trigonal Hf₂ZrSe₆ (P3̄1m), 2D form, thickness of 4 layers by PBE+D3(BJ) => calculated minimum direct band gap 1.080 eV
orthorhombic TiS₂ (Pca2₁), (100) surface plane, 12.2 Å thick by DFT-r2SCAN => EA 3.96 eV
trigonal WMoSe₃Te (P3m1), neutral selenium monovacancy (site 3 of 6), 36-atom cell, chemical potentials of the pure elements by PBE+D3(BJ) => energy of formation 3.31 eV
trigonal TiCoSi (P31m), neutral silicon monovacancy (next to 3 Co and 6 Ti), periodic cell with 27 atoms by DFT-PBEsol => DOS near EF (about ±0.4 eV) 0.667 states/eV per atom